formula, symmetry, theory, density of electronic states g(E) within roughly 0.2 eV on either side of the Fermi level [states/eV per atom]
Zr4HfSiN2, "P-6m2, no. 187", r²SCAN+rVV10, 0.554